compound & system & theory & remark & ΔE$_{tot}$ w.r.t. the rutile-type phase [meV per formula unit] \\
\hline
TiO$_{2}$:F (α-PbO$_{2}$ structure, 4 F_O and 1 V_Ti in the 8-f.u. cell) & lowest arrangement found, stress-free & DFT-LDA & the same calculation in r2SCAN+rVV10 missed its lab check; these methods wrongly put other TiO2 phases below rutile; the α-PbO2-type cell's phonons weren't tested & 3.6 \\
Ge-doped anatase TiO$_{2}$ (7 Ge replacing Ti per 8 f.u.) & one quasi-random cell, stress-free & DFT (PBEsol) & the same calculation in r2SCAN+rVV10 missed its lab check; these methods wrongly put other TiO2 phases below rutile & 165.9 \\
TiO$_{2}$ (brookite, 8 f.u.) with Pb-for-Ti substitution (×1) and O vacancy (×1) & lowest arrangement found, stress-free & DFT-LDA & the same calculation in r2SCAN+rVV10 missed its lab check; the rutile cell is partly reconstructed; the brookite cell is partly reconstructed; these methods wrongly put other TiO2 phases below rutile; the brookite cell's phonons weren't tested & -8.0 \\
anatase TiO2 with 1 Be for Ti and 1 interstitial Be in 16 formula units & lowest arrangement found, stress-free & DFT (PBEsol) & the same calculation in r2SCAN+rVV10 missed its lab check; the rutile cell is partly reconstructed; the rutile cell can't hold a distortion that may lower it; these methods wrongly put other TiO2 phases below rutile & 22.1 \\
anatase TiO$_{2}$ supercell of 8 formula units with 1 P substituting for Ti and 1 N for O & lowest arrangement found, stress-free & DFT-LDA & the same calculation in r2SCAN+rVV10 missed its lab check; these methods wrongly put other TiO2 phases below rutile & -53.4 \\
Ge-doped anatase TiO$_{2}$ (1 Ge replacing Ti per 8 f.u.) & stress-free & HSE06 on r2SCAN+rVV10 geometries & the same calculation in r2SCAN+rVV10 missed its lab check; these methods wrongly put other TiO2 phases below rutile & -66.9 \\
α-PbO2-type TiO2 with 1 W for Ti and 2 N for O in 8 formula units & lowest arrangement found, stress-free & HSE06 on r2SCAN+rVV10 geometries & the same calculation in r2SCAN+rVV10 missed its lab check; these methods wrongly put other TiO2 phases below rutile; the α-PbO2-type cell's phonons weren't tested & 5.2 \\
TiO$_{2}$ (brookite, 16 f.u.) with Al-for-Ti substitution (×2) and O vacancy (×1) & one quasi-random cell, stress-free & DFT (PBEsol) & the same calculation in r2SCAN+rVV10 missed its lab check; these methods wrongly put other TiO2 phases below rutile; the brookite cell's phonons weren't tested & -25.8 \\
anatase TiO2 with 1 Er for Ti and 1 F for O in 8 formula units & lowest arrangement found, stress-free & DFT (PBEsol) & the same calculation in r2SCAN+rVV10 missed its lab check; these methods wrongly put other TiO2 phases below rutile & -72.8 \\
brookite TiO$_{2}$ alloyed with Ce on the Ti sublattice (2 Ce per 8 formula units) & one quasi-random cell, stress-free & DFT-LDA & the same calculation in r2SCAN+rVV10 missed its lab check; the rutile cell is partly reconstructed; these methods wrongly put other TiO2 phases below rutile; the brookite cell's phonons weren't tested & -31.8 \\
α-PbO$_{2}$-type TiO$_{2}$ with 2 Ga and 2 Sb both substituting for Ti per 8 formula units & lowest arrangement found, stress-free & HSE06 on r2SCAN+rVV10 geometries & the same calculation in r2SCAN+rVV10 missed its lab check; these methods wrongly put other TiO2 phases below rutile; the α-PbO2-type cell's phonons weren't tested & 52.2 \\
α-PbO$_{2}$-type TiO$_{2}$ with 1 Y and 1 P both substituting for Ti per 8 formula units & lowest arrangement found, stress-free & DFT-LDA & the same calculation in r2SCAN+rVV10 missed its lab check; the α-PbO2-type cell is partly reconstructed; these methods wrongly put other TiO2 phases below rutile; the α-PbO2-type cell's phonons weren't tested & -64.6 \\